We ran DFT-HSE06 on a neutral Sc vacancy in Sc2Pt9Zn [P4/mmm] (24-atom cell, from the pure elements) (remark: doubtful: it includes the strain energy of another functional's geometry) and found that its E_f is 6.19 eV.

We ran HSE06+D3(BJ) on the neutral O_i defect in Cl6InSb [P312] (24-atom simulation cell, with respect to the elemental phases) (remark: doubtful: it includes the strain energy of another functional's geometry) and found that its E_f is 0.60 eV.

When a neutral Sc vacancy (site 1 of 2) in Sc2S3 [C2/c] (30-atom cell, Sc-rich) is calculated with MS2 (remark: doubtful: it includes the strain energy of another functional's geometry), the E_f is 8.76 eV.

When the neutral Ga_In defect (site 2 of 5) in As4Ga3In5Sb4 [P1] (32-atom simulation cell, with respect to the elemental phases) is calculated with DFT-PBEsol, the E_f is -0.19 eV.

We ran DFT-PBEsol on the neutral V_P defect (site 1 of 2) in P3SeY4 [I4/mmm] (32-atom simulation cell, with respect to the elemental phases) and found that its E_f is 3.72 eV.

When the neutral Co_Zr defect (13-fold site) in Co7Ge3Si3Zr4 [R3m] (34-atom simulation cell, with respect to the elemental phases) is calculated with PET-OMat-S (machine-learned potential), the E_f is 2.81 eV.

We ran r2SCAN+D3(BJ) on the neutral V_Ti defect in Mg2O7SrTi2 [Imm2] (24-atom simulation cell, with respect to the elemental phases) and found that its E_f is 15.97 eV.

We ran vdW-DF2 on the neutral Mg_Ga defect in GaMgS4Y [Imma] (28-atom simulation cell, with respect to the elemental phases) (remark: doubtful: it includes the strain energy of another functional's geometry) and found that its E_f is -0.85 eV.

When the neutral V_P defect (site 1 of 2) in P3S4Y8 [C2/m] (30-atom simulation cell, with respect to the elemental phases) is calculated with DFT-PBEsol, the E_f is 3.77 eV.

We ran DFT-r2SCAN on the neutral V_O defect (site 2 of 4) in CO4Si [P21] (24-atom simulation cell, with respect to the elemental phases) and found that its E_f is 4.67 eV.

When the neutral Se_i defect in Cu6MnSe8W [P-4m2] (32-atom simulation cell, with respect to the elemental phases) is calculated with vdW-DF2 (remark: doubtful: it includes the strain energy of another functional's geometry), the E_f is 2.18 eV.

We ran DFT-r2SCAN on the neutral Pt_Ga defect (5-fold site) in Ga3La2Pt4Si [P-4m2] (30-atom simulation cell, with respect to the elemental phases) and found that its E_f is 1.05 eV.

When the neutral V_Mg defect (site 1 of 2) in GaMg3 [Pmmn] (gallium-rich, 32 atoms/cell) is calculated with DFT-r2SCAN (remark: doubtful: the cell, or its vacuum, may be too small for this result), the E_f is -0.17 eV.

We ran DFT-PBEsol on the neutral Rh_Pt defect in Al2PtRh [Cmmm] (32-atom simulation cell, with respect to the elemental phases) and found that its E_f is -0.21 eV.

When the neutral V_Ni defect in CoNiZr4 [I422] (24-atom simulation cell, with respect to the elemental phases) is calculated with DFT-HSE06 (remark: doubtful: it includes the strain energy of another functional's geometry), the E_f is 2.19 eV.

We ran DFT-r2SCAN on the neutral V_In defect in InScTe2 [R3m] (28-atom simulation cell, with respect to the elemental phases) and found that its E_f is 0.17 eV.

When a neutral Ni-on-Al antisite (13-fold site) in NiAl4 [I4/mmm] (45-atom cell, Al-rich) is calculated with DFT-HSE06 (remark: doubtful: it includes the strain energy of another functional's geometry), the E_f is 0.95 eV.

When the neutral Ru_Cu defect (4-fold site) in Cu2O5Ru [C2/m] (32-atom simulation cell, with respect to the elemental phases) is calculated with DFT-r2SCAN, the E_f is -0.59 eV.

We ran DFT-PBEsol on the neutral Sc_Mg defect in Mg2ScY3 [P4/mmm] (54-atom simulation cell, with respect to the elemental phases) and found that its E_f is 0.41 eV.

We ran DFT-r2SCAN on the neutral V_Zn defect (site 2 of 2) in HgMgTe4Zn2 [R3m] (32-atom simulation cell, with respect to the elemental phases) and found that its E_f is 2.50 eV.

We ran DFT (LDA) on the neutral Ni_P defect in Ni4P2Zr [P42/mnm] (28-atom simulation cell, with respect to the elemental phases) (remark: doubtful: it includes the strain energy of another functional's geometry) and found that its E_f is 2.92 eV.

When the neutral V_Pb defect in K2PbTe4Zr [P2/m] (32-atom simulation cell, with respect to the elemental phases) is calculated with OFR2 (remark: doubtful: it includes the strain energy of another functional's geometry), the E_f is 2.64 eV.

We ran PET-OMat-S (machine-learned potential) on the neutral V_Pd defect (next to 4 Mg, 6 Pd and 2 Y) in Mg2Pd5Y [I4/mmm] (32-atom simulation cell, with respect to the elemental phases) and found that its E_f is 1.65 eV.

When a neutral Ni vacancy in Pt3Ni [P-6m2] (36-atom cell, Pt-rich) is calculated with DFT-HSE06 (remark: doubtful: it includes the strain energy of another functional's geometry), the E_f is 0.99 eV.